{"formula": "FeNbTe2Se2", "sg": "P-6m2", "xc": "optB86b-vdW", "calculated bandgap [eV]": 0.00}
{"formula": "ZnSiN2", "sg": "P3m1", "xc": "HSEsol", "calculated E_g^dir [eV]": 1.857}